DFT results

crystal; case; method; remark; decades of uptake selectivity, Mo(110) over hydroxylated Si3N4, at 250 °C; decades of uptake selectivity, Mo(110) over hydroxylated Si3N4, at 400 °C; decades of uptake selectivity, Mo(110) over hydroxylated Si3N4, at 550 °C
clean Mo(110) vs. β-Si3N4(0001) bearing 6.0 OH/nm² and 6.0 NH/nm²; "initial uptake of MoO2Cl2 after the inhibitor bis(dimethylamino)dimethylsilane (100 Pa; a layer with a one-molecule gap in each cell wherever it stays), precursor partial pressure 10 Pa"; transition-state theory on optB88-vdW//r2SCAN+rVV10 (no better than guessing on published processes); "r2SCAN+rVV10 missed its lab check on sticking probabilities; first steps on ideal surfaces, not a film's selectivity; the slab has a lower form; this approach missed its lab check on selectivity; uptake on Mo(110) is rough"; 4.0; 4.0; 4.0